At the LAK on r2SCAN geometries level, an O atom (bonded to 1 In, 1 Ga and 1 Zn; 3.03 Å from the defect) at an O vacancy (charge 0; the missing O was bonded to 1 In, 1 Ga and 1 Zn; nearest metals Zn at 1.4 Å, Ga at 1.7 Å, In at 1.9 Å, Zn at 2.8 Å and Zn at 3.4 Å) in amorphous InGaZnO$_{4}$ with a low mass density of 5.53 g cm⁻³ (remark: such values missed their lab check; a learned potential made the glass) shows an electric quadrupole coupling constant C_Q of the O-17 nucleus of 3.81 MHz.
According to HISS, a Ga vacancy near the interface of Al2O3 on GaN(0001) (4.2 Å into the GaN from interface 2, the N face, (000-1), of GaN against Al2O3, at a site bonded to 4 N) (remark: one site in one model; the defect moves or rebonds away from this site; includes a wider rearrangement of the stack; not converged with the cell's size; an unsure charge correction; the same calculation in HSE06 missed its lab check) has a (+4/+3) charge transition level above the VBM of GaN of 0.47 eV.
At the RPBE level, the F$_{2}$ adsorption complex on clean Pt(111) (coverage 0.94 per nm², reacted: split into 2 × F (on Pt), 1 F-F bond opened) (remark: the same calculation in r2SCAN+rVV10 missed its lab check) shows an energy change on reactive adsorption of the gas-phase molecule (negative if exothermic) of -3.38 eV.
According to optB88-vdW//r2SCAN+rVV10, the reaction [C4H9O3P]H* + MoO2Cl2 → [C4H9O3P]MoO2Cl* + HCl at a full inhibitor layer of butylphosphonic acid (bound by BuPO3H2 + OH* → PC4H10O3* + H2O; 3.4 per nm²), less one molecule per cell, on a-SiO$_{2}$ with a surface OH coverage of 4.1 per nm² (1.45 nm² cell) (remark: not checked against measurements; a chelated product may be lower; one patch of a glass that a learned potential made; the slab has a lower form) has a ΔE$_{rxn}$ (separated reactants → adsorbed products) of -0.81 eV and a ΔE$_{r}$ for non-interacting reactants going to non-interacting products of -0.23 eV.
At the ωB97X-D3(BJ) level, the transition state of the gas-phase protolysis WH2Cp2 + HCOOH → WH2(HCOO)Cp + CpH (singlet path) shows a length of the forming H–C bond of 1.13 angstrom and a H–C Mayer bond order (forming bond) of 0.84.
At the transition-state theory on r2SCAN+rVV10 (no better than guessing on published processes) level, the initial uptake of HfCl4 after the inhibitor HCOOH (100 Pa; a full layer wherever it stays) on pristine W(110) compared with an amorphous Si$_{3}$N$_{4}$ surface carrying 4.3 NH$_{2}$ and 4.3 NH groups per nm² (precursor at 10 Pa) (remark: this method missed its lab check on sticking probabilities; first steps on ideal surfaces, not a film's selectivity; one patch of a glass that a learned potential made; the limits are for a further step that takes 1 s or no time; the slab has a lower form; this approach missed its lab check on selectivity; uptake on Si3N4 may be too high; uptake on W(110) may be too high) shows a lower estimate of log10 of the relative uptake rate, W(110) vs. Si$_{3}$N$_{4}$, at T = 250 °C of -8.2 and an upper limit of log10 of the uptake rate on W(110) over that on Si$_{3}$N$_{4}$ at 250 °C of 6.2.
At the ωB97M-V/SMD//B3LYP-D4 level, aqueous-phase scission of the germanium–tin bond in Ge(OH)$_{3}$-SnH$_{3}$ (a molecular model for GeSn) by the OH⁻ ion (3 further explicit waters, etchant at 1 mol/L, associative path) (remark: this method missed its lab check) shows a ΔE‡_elec(gas) contribution to ΔG‡ (25 °C) of -121.7 kJ/mol, a contribution of implicit solvation to the free energy of activation at 25 °C of 133.2 kJ/mol, a ΔZPVE term in ΔG‡ (25 °C) of 3.5 kJ/mol, a thermal enthalpy part of the Gibbs energy barrier at 25 °C of -5.1 kJ/mol and an entropy correction (-TΔS) to the Gibbs activation energy at 25 °C of 65.6 kJ/mol.
At the rev-vdW-DF2 level, H loss from adsorbed cyclopentadienyl to give cyclo[CCHCHCHCH]* and H* on Rh(211) shows a C–H distance in the transition state, breaking bond of 1.58 angstrom, a rigid-slab imaginary frequency at the first-order saddle point, given as a positive number of 799 cm-1, a net charge on the adsorbate at the saddle point (Bader partitioning) of -0.29 e and a zero-point vibrational energy correction to the forward reaction barrier of -0.19 eV.
At the r2SCAN level, a Ga atom (bonded to 4 O at 1.81 to 1.91 Å) (the lower in coupling of 2 such) in amorphous In-Ga-Zn oxide (In:Ga:Zn = 1:3:2) (defect-free, quenched sample 5) (remark: such values missed their lab check; a learned potential made the glass) shows a C_Q (e²qQ/h) of ⁷¹Ga of -20.9 MHz and a quadrupolar asymmetry of 0.53.
At the RPBE//rev-vdW-DF2 level, an adlayer of atomic Mo on Si-terminated tetragonal MoSi2(112) (1.24 nm² cell) (remark: not checked against measurements) shows an average formation energy per adsorbate with respect to solid Mo, 0.8 adsorbates/nm² of 0.48 eV, an average formation energy per adsorbate with respect to solid Mo, 3.2 adsorbates/nm² of 0.41 eV, an average formation energy per adsorbate with respect to solid Mo, 4.8 adsorbates/nm² of 0.38 eV, an average formation energy per adsorbate with respect to solid Mo, 6.5 adsorbates/nm² of 0.44 eV, an average formation energy per adsorbate with respect to solid Mo, 17.7 adsorbates/nm² of 0.52 eV and an average formation energy per adsorbate with respect to solid Mo, 19.4 adsorbates/nm² of 0.54 eV.
According to scalar-relativistic r2SCAN, an isolated pair of neutral Na and Ni atoms (lowest electronic state found, positive if the Ni end is positive) has a dipole moment with the atoms 0.45 Å apart of 1.13 D, a dipole moment with the atoms 0.5 Å apart of 1.11 D, a dipole moment with the atoms 0.6 Å apart of 1.28 D, a dipole moment with the atoms 0.7 Å apart of 2.07 D, a dipole moment with the atoms 0.8 Å apart of 3.70 D and a dipole moment with the atoms 0.9 Å apart of 4.06 D.
At the PBEsol + Boltzmann transport with a constant relaxation time level, Al$_{2}$CNb$_{3}$ (P4$_{1}$32) (r2SCAN structure) (remark: the same calculation in r2SCAN missed its lab check on Hall coefficients for a constant mean free path) shows an ordinary low-field Hall coefficient R$_{H}$ at 295 K (negative for electrons) of -10.7 ×10⁻¹⁰ m³/C.
According to r2SCAN+rVV10, interstitial H at the coincidence interface of C54 TiSi2(001) with two sheets of graphene (one solute atom per 0.59 nm², matched at 1:4 surface cells, rotated by 0.1°, graphene strained by -2.8% and -3.4%, with a the shortest axis and c the longest) (remark: not checked against measurements; an idealized interface, with no sites tried inside the graphene) has a free-surface segregation energy from an interstitial site in bulk TiSi2 (negative if bound) (solute on the graphene fracture surface) of 0.94 eV.
According to r2SCAN, interstitial F in amorphous In-Ga-Zn oxide (In:Ga:Zn = 2:3:1) (charge -1, as a fluoride ion, with F bonded to Ga at 2.08 Å, In at 2.12 Å) (remark: a learned potential made the glass) has a largest harmonic vibrational wavenumber with only the defect atoms free to move of 388 cm-1 and a Bader charge of that F of -0.80 e.
At the HISS level, the O-site N dopant in amorphous InGaZnO (In/Ga/Zn = 2/1/3) (at an O site originally bonded to Zn at 1.85 Å, Zn at 2.10 Å, In at 2.15 Å) (remark: a learned potential made the glass; not checked against measurements, and a related check on crystals missed; one site in one model) shows a charge-state transition level (−1/+1) under the CBM of 0.91 eV and a charge-state transition level (−1/+1) referenced to the VBM of 2.00 eV.
According to ωB97X-D3(BJ), gaseous V(NH2)3 (name: triamidovanadium) has a shortest centre–ligand V–N bond distance of 1.865 angstrom, a longest centre–ligand distance r$_{max}$(V–N) of 1.876 angstrom, a smallest angle subtended at vanadium by two bonded nitrogen atoms of 116 ° and a largest nitrogen–vanadium–nitrogen bond angle of 123 °.
At the ωB97M-V//ωB97X-D3(BJ) level, removal of one neutral fluorine atom from gaseous TaF$_{2}$⁻ to leave TaF⁻ (remark: not checked against measurements; a ground state's spin is unsure) shows a 0 K dissociation energy of 7.35 eV.
At the r2SCAN+rVV10 level, wurtzite GaN with Er on 41.7% of the cation sites (stress-free, one quasi-random Ga28Er20N48 cell, single domain) shows a piezoelectric tensor component e33 at fixed internal coordinates of -0.78 C/m², an internal-strain term of e33 of 2.72 C/m² and a clamped-ion elastic stiffness C33 of 322 GPa.
According to r2SCAN+rVV10, NH2 adsorbed on Si(100)-(2×1), with one NH2 and one H on each dimer, and every NH2 on the same side of the row (coverage 0.85 per nm², reacted: its N on 2 Si, inserted into a surface bond, and in the surface 1 Si-Si bond opened) (remark: not checked against measurements; electrons probably enter the slab's conduction band, so it's sensitive to the cell and method; other products may be lower) has an energy change on reactive adsorption of the gas-phase molecule (negative if exothermic) of -2.37 eV.
According to rev-vdW-DF2, the surface reaction OSiO_ads → SiO_ads + O_ads on NiAl(110), Al/Ni termination (remark: not checked against measurements) has a surface reaction energy ΔE, each adsorbate in its own cell of 0.70 eV.
According to HSE06 on r2SCAN+rVV10 geometries, wurtzite AlN with 16.7% Zn and 16.7% Ti on the cation sublattice (stress-free, one quasi-random Al32Zn8Ti8N48 cell, uniform polarization reversal through the layered hexagonal structure) has a calculated electronic band gap (at the transition state) of 1.35 eV.
According to B2GP-PLYP-D3(BJ)//ωB97X-D3(BJ), gaseous FeCpCl(CO)2 (name: dicarbonylchloro(cyclopentadienyl)iron) (remark: not checked against measurements; spin-contaminated) has an EA (vertical) of 0.67 eV, an AEA of 1.32 eV and a vertical electron detachment energy of the anion of 2.10 eV.
At the r2SCAN+rVV10 with HSE06 band edges level, Si on the N site (Si$_{\mathrm{N}}$) in h-BN (in the growth that favours it most, with chemical potentials relative to the elements of 0 eV for Si and -2.75 eV for N) (remark: not converged with the cell's size; an unsure finite-size correction; not checked against measurements) shows a defect formation energy ΔH$_{D}$,q (q = +3, E$_{F}$ = E$_{V}$) of 3.66 eV and a defect formation energy ΔH$_{D}$,q (q = +2, E$_{F}$ = E$_{V}$) of 4.12 eV.
At the PBEsol + a wind-force scattering model level, a single Au self-diffusion hop by the vacancy mechanism in AlAu (P2$_{1}$/m) (2.93 Å jump with fractional vector -0.38, -0.5, -0.01, from the 2e Au site whose nearest neighbor is Al at 2.59 Å to an equivalent one, cell with β = 92°) (remark: the same calculation in r2SCAN missed its lab check) shows an electron-wind coefficient K = Z*$_{wind}$ ρ for current along the jump (negative for a push along the electron flow) of -205 μΩ-cm.